Calculated properties

Ga3PSb2 in Imm2 by r2SCAN → cell parameter a 4.177 Å, lattice parameter b 12.52 Å, unit-cell edge length c 5.892 Å, density 5.215 g/cm^3, mean nearest-neighbour distance 2.464 Å, shortest nearest-neighbor distance 2.364 Å
tetragonal perovskite strontium hafnium oxide, substitutional phosphorus on the oxygen site (6-fold site), 1 out of 18 by PBEsol → cell parameter a 5.704 Å, unit-cell edge length c 8.606 Å, ⟨d_NN⟩ (dopant site, 2-fold coordination) 2.470 Å, relative change in mean atomic volume 4.187 %
SnRh in P213 by LDA → cell parameter a 5.094 Å, density 11.13 g/cm^3, mean nearest-neighbour distance 2.667 Å, shortest nearest-neighbor distance 2.667 Å; vs expt.: a = 5.133 Å (FeSi type (B20))
Ge5Si3 in P3m1, substitutional arsenic on the germanium site (site 2 of 5), 1 out of 20 by r2SCAN → cell parameter a 3.945 Å, unit-cell edge length c 12.89 Å, ⟨d_NN⟩ (dopant site, 4-fold coordination) 2.470 Å, relative change in mean atomic volume 0.379 %
AlGaP2 in P-4m2 by PBEsol → cell parameter a 3.859 Å, unit-cell edge length c 5.451 Å
Ti2RbCP in P4mm by PBEsol → cell parameter a 4.039 Å, unit-cell edge length c 6.921 Å, density 3.297 g/cm^3, mean nearest-neighbour distance 2.340 Å, mean Rb NN distance 3.004 Å
MoTe4Br in P-1 by r2SCAN+D3(BJ) → cell parameter a 6.850 Å, lattice parameter b 7.884 Å, unit-cell edge length c 7.927 Å
ZrHf5N6 in P2/m by PBEsol → cell parameter a 5.511 Å, lattice parameter b 3.185 Å, unit-cell edge length c 7.795 Å
AgMg in R-3m by PBEsol → cell parameter a 3.014 Å, unit-cell edge length c 13.80 Å
Ca2Li2SbAs in Pmm2 by PBE → cell parameter a 4.198 Å, lattice parameter b 4.447 Å, unit-cell edge length c 7.699 Å, density 3.359 g/cm^3, mean nearest-neighbour distance 2.755 Å, mean bond length at the Sb site for 3-fold coordination 2.632 Å
AlGa4PAs4 in Cm, substitutional sulfur on the arsenic site (site 3 of 4), 1 out of 12 by PBE → cell parameter a 7.027 Å, lattice parameter b 4.047 Å, unit-cell edge length c 16.51 Å, ⟨d_NN⟩ (dopant site, 4-fold coordination) 2.498 Å, relative change in mean atomic volume 0.702 %
stishovite (silicon dioxide), substitutional fluorine on the oxygen site, 1 out of 16 by PBEsol → cell parameter a 4.258 Å, unit-cell edge length c 2.722 Å, ⟨d_NN⟩ (dopant site, 3-fold coordination) 1.969 Å, relative change in mean atomic volume 4.518 %